## tetragonal ZnAg2SiS4 (I-4), +1.6% uniaxial strain along [110]
PET-OMat-S (machine-learned potential) results
lowest zone-center optical phonon frequency (negative if imaginary): 31.83 cm⁻¹

## rhombohedral SnSrNa2Br6 (R3), on the lattice of Na2CaSnBr6
DFT (r2SCAN) results
calculated bandgap: 3.76 eV

## hexagonal CoMnGe, +1.6% biaxial strain in the (10-10) plane
hybrid DFT (HSE06) results
lowest zone-center optical phonon frequency (negative if imaginary): -40.01 cm⁻¹

## tetragonal GaHg2AgS4 (I-42m)
PET-OMAD-S (machine-learned potential) results
formation energy per atom: -0.36 eV atom⁻¹